When Pd substituting for Ge (site 1 of 2) in ZrTiGe2O8 [P2] (1 in 4) is calculated with TM (remark: doubtful: it includes the strain energy of another functional's geometry), the substitution energy is 4.34 eV.

We ran PET-OMat-S+D3(BJ) (machine-learned potential) on tin at the germanium position (Sn<sub>Ge</sub>) in Ca<sub>2</sub>GeS<sub>4</sub> [No. 40] (1 out of 4) and found that its substitution energy is 0.23 eV.